DFT results

[ωB97M-V/SMD//B3LYP-D4 with no outer waters] [Ga(NH3)4(H2O)2]3+ (solvent: water), octahedral, S = 0: intrinsic atomic orbital charge on Ga = 1.32 e, mean intrinsic atomic orbital charge per ammonia ligand = 0.31 e, mean intrinsic atomic orbital charge per water ligand = 0.22 e, intrinsic atomic orbital charge on the most positive H = 0.445 e
[ωB97M-V/SMD//B3LYP-D4 with no outer waters] [Ga(C5HF6O2)(H2O)4]²⁺(aq), octahedral, singlet, ligand bound by 2 carbonyl O; ligand, in any protonation state: hexafluoroacetylacetonate: intrinsic atomic orbital charge on Ga = 1.40 e, intrinsic atomic orbital charge on the hexafluoroacetylacetonate ligand = -0.40 e, mean intrinsic atomic orbital charge per water ligand = 0.25 e, intrinsic atomic orbital charge on the most positive H = 0.460 e
[ωB97M-V/SMD//B3LYP-D4 with no outer waters] [Ga(C5H7O2)(H2O)4]²⁺(aq), octahedral, singlet, ligand bound by 2 carbonyl O; ligand, in any protonation state: acetylacetonate: intrinsic atomic orbital charge on Ga = 1.37 e, intrinsic atomic orbital charge on the acetylacetonate ligand = -0.33 e, mean intrinsic atomic orbital charge per water ligand = 0.24 e, intrinsic atomic orbital charge on the most positive H = 0.454 e
[ωB97M-V/SMD//B3LYP-D4 with no outer waters] Ga(H2PO4)(OH)(H2O)4⁺ (aq), octahedral, singlet, ligand bound by 1 phosphoryl O, protonated at phosphoryl O ×2; ligand, in any protonation state: phosphate: intrinsic atomic orbital charge on Ga = 1.34 e, intrinsic atomic orbital charge on the H2PO4 ligand = -0.57 e, mean intrinsic atomic orbital charge per water ligand = 0.20 e, intrinsic atomic orbital charge on the hydroxide ligand = -0.56 e, intrinsic atomic orbital charge on the most positive H = 0.444 e
[ωB97M-V/SMD//B3LYP-D4 with no outer waters] GaF(OH)(H2O)4⁺ (aq), octahedral, S = 0: intrinsic atomic orbital charge on Ga = 1.38 e, intrinsic atomic orbital charge on the F ligand = -0.66 e, mean intrinsic atomic orbital charge per water ligand = 0.21 e, intrinsic atomic orbital charge on the hydroxide ligand = -0.56 e, intrinsic atomic orbital charge on the most positive H = 0.445 e
[ωB97M-V/SMD//B3LYP-D4 with no outer waters] [GaI(H2O)5]²⁺(aq), octahedral, S = 0: intrinsic atomic orbital charge on Ga = 1.11 e, intrinsic atomic orbital charge on the I ligand = -0.32 e, mean intrinsic atomic orbital charge per water ligand = 0.24 e, intrinsic atomic orbital charge on the most positive H = 0.454 e